Simulation summary

1. amorphous In-Ga-Zn oxide (In:Ga:Zn = 3:2:1), O atom (bonded to 1 In and 2 Ga; 2.89 Å from the defect) at an O vacancy (charge +2; the missing O was bonded to 1 In and 2 Ga; nearest metals Ga at 1.7 Å, In at 2.4 Å, Ga at 2.9 Å, Ga at 3.0 Å and In at 3.4 Å): r2SCAN meta-GGA (remark: not checked against measurements; a learned potential made the glass; includes a lasting rearrangement of the glass; without the cell's charged background, about 0.2 eV higher per unit of positive charge; with the core hole its sign may differ) initial-state O 1s core-level shift (CLS) from the mean O binding energy in the defect-free film 0.02 eV, O 1s binding energy shift in the initial-state approximation, relative to the same atom without the defect -0.24 eV
2. amorphous In₂O₃ (a-In₂O₃), 12 O atoms (those within 4 Å of the defect) at an O vacancy (charge +2; the missing O was bonded to 3 In; nearest metals In at 2.2 Å, In at 2.4 Å, In at 2.6 Å, In at 3.0 Å and In at 3.4 Å): r2SCAN meta-GGA (remark: not checked against measurements; a learned potential made the glass; without the cell's charged background, about 0.2 eV higher per unit of positive charge) average defect-induced change in the initial-state O 1s binding energy of the same atoms 0.18 eV
3. zinc-blende InP in F-43m, Be on In's site next to P on In's site, charge 0, Cs symmetry, local vibrational mode: the 5th highest of 13 found about its light atoms: r2SCAN meta-GGA (remark: further local modes may be missing; may lie within the host's longitudinal optical band) fractional contribution of the defect's phosphorus atom to the kinetic energy of the mode 0.43, fraction of the mode's kinetic energy on one P atom 2.31 Å from the defect P atom 0.14, E_kin(atom)/E_kin(mode) for P at 2.28 Å from the defect's P (higher ratio of 2 such atoms) 0.14, mode localisation by kinetic energy fraction on the more weakly participating of 2 P neighbours 2.28 Å from the defect's P 0.13, angle of the mode eigenvector to a ⟨111⟩ axis at the defect's phosphorus atom 18 °
4. bromine-passivated Si(100)-2×1 surface with a single Br on every dimer atom, Cl atom (in CH3AlCl; bonded to Al) of reacted AlMe2Cl (split into CH3AlBrCl (with Br from the slab, with no bond to the surface) and CH3 (on Si)), coverage 0.85 × 10¹⁴ cm⁻²: r2SCAN+rVV10 (remark: other products may be lower) d_Cl-Al 2.11 Å, vertical position with respect to the top non-H surface atom prior to adsorption 3.1 Å
5. Ta_3 cluster on monolayer MoTe₂, lowest-lying isomer found, unreacted with the support: r2SCAN+rVV10 (remark: this method missed its lab check; rests on an intact structure that is metastable against reacting with the surface; the program warned about an electronic state) energy per atom to break the cluster up completely into isolated adatoms on the surface 2.03 eV, E_(N−1) + E1 − EN (adsorbed clusters and isolated adatom) 3.92 eV, energy per atom above the bulk-metal reference 3.83 eV, average binding energy per atom of the supported cluster, free-atom reference (positive = bound) 4.47 eV
6. alpha-Al₂O₃ in R-3c, Irᵢ, charge 0, spin 1/2, about C1 symmetry, nucleus: Ir with 5 O at 2.01 to 2.48 Å and 1 Al at 2.18 Å, part of the defect and with the most spin: r2SCAN on HSE06 geometries (remark: this charge is never the stable one) Voronoi spin population of the atom 0.745 electrons
7. threefold-coordinated N with a dangling bond (bonded to three Ga) near the Al₂SiO₅/GaN(0001) interface, 1.1 Å into the GaN from interface 2, the N face, (000-1), of GaN against Al2SiO5, total charge 0, reaction: N-H + H′2 → N-H′ + HH′: r2SCAN+rVV10 (remark: one path at one site in one model; not checked against measurements) forward energy barrier 1.52 eV, backward barrier 1.52 eV, energy of reaction (final minus initial state) 0.00 eV
8. periclase (MgO), Cr_Mg, spin-polarized, total moment 2 μB at charge state +2 and 3 μB at charge state +1: HSE06 hybrid DFT (remark: such values missed their lab check) E(q = +2, Req of q = +1) − E(q = +2, Req of q = +2) 1.15 eV, electron–phonon coupling strength (Huang–Rhys factor) in charge state +2, from the geometry of charge state +1 15, effective phonon frequency ħΩ for charge state +2 in the +2/+1 configuration coordinate diagram 74 meV, E(q = +1, Req of q = +2) − E(q = +1, Req of q = +1) 1.23 eV, electron–phonon coupling strength (Huang–Rhys factor) in charge state +1, from the geometry of charge state +2 16, effective phonon frequency ħΩ for charge state +1 in the +2/+1 configuration coordinate diagram 72 meV